AsCd₄P₂Rb in #123, at the lattice parameters of RbMg₄P₂As by HSE06 → mean distance to the nearest neighbour 2.777 Å, mean distance from the Cd site to its 4 nearest neighbours 2.724 Å